Calculated properties

1. Ta2C (P-31m): DFT-PBEsol density of states N(E) averaged over approximately EF ± 0.2 eV 0.355 states/eV per atom